DFT results

Compound, Case, Method, Remark, Result
bare rutile GeO2(110), "etch step CHF3(g) → CHF2 (on 1 O) + F (on 1 Ge) (CHF3 breaking its C-F bond), 1.07 nm² cell", r2SCAN+rVV10, sensitive to the slab's thickness, zero-point contribution to the activation barrier measured from the adsorbed reactant -0.07 eV; ZPE correction to ETS (referenced to the separated reactants) -0.04 eV; zero-point energy term in the adsorption energy of the pre-reaction complex 0.03 eV; ΔE_ZPE for forming the product from the separated reactants 0.04 eV
clean (0001) surface of Ru, "reaction Pt(MeCp)Me3 → Pt(MeCp)Me2* + Me* (dissociative adsorption), 1.01 nm² surface cell", r2SCAN+rVV10, -, "ZPE contribution to the surface reaction barrier Ea, referenced to the adsorbed reactant -0.11 eV; ZPE shift of the initial-state adsorption energy (before reaction) 0.00 eV"
"In₂O₃(111) (bixbyite, hydroxylated, 3.4 bridging OH per nm²)", "reaction O-InMe2* + N2O → O-InMe(OMe)* + N2 (oxidant's insertion; following O-H* + InMe3 → O-InMe2* + CH4; the grafted In is bonded to one O and one OH of the surface), 1.78 nm² supercell", r2SCAN+rVV10, -, "zero-point vibrational energy (ZPVE) correction to the barrier from the adsorbed state -0.11 eV; ΔZPE‡ relative to the separated reactants -0.08 eV; ZPE(adsorbed pre-reaction complex) − ZPE(separated reactants) 0.03 eV; zero-point vibrational energy (ZPVE) correction to the energy of reaction, from separated reactants to separated products 0.00 eV"
otherwise uncovered germanium (001) surface with 2×1 periodicity, "reaction CH3* + H* → CH4(g) (recombinative desorption) at facing atoms of two dimer rows (Ge-CH3 and Ge-H), 2.56 nm² surface cell", r2SCAN+rVV10, -, ΔZPE‡ -0.06 eV; ZPE(separated products) − ZPE(initial state) 0.02 eV